Simulation summary

We ran HSE06@PBE on Pb2BiTaO6 (space group Pmm2) (at 1.5 GPa) and found that its computed band gap is 2.2 eV.